Calculated properties

When tetragonal Y₂InAlC (P4/mmm) is calculated with r²SCAN, the real part of the relative permittivity at 633 nm is -0.51 and the ε_2 at 633 nm is 25.